| Formula | Functional | Remark | Minimum adsorbate–surface Zn–Ru distance [angstrom] | Minimum adsorbate–surface Cl–Ru distance [angstrom] | max. Zn-Cl bond length (adsorbate) [angstrom] |
|---|---|---|---|---|---|
| ZnCl2/Ru(0001) | rev-vdW-DF2 | some starts fell apart, so it may be short-lived | 2.57 | 2.51 | 2.38 |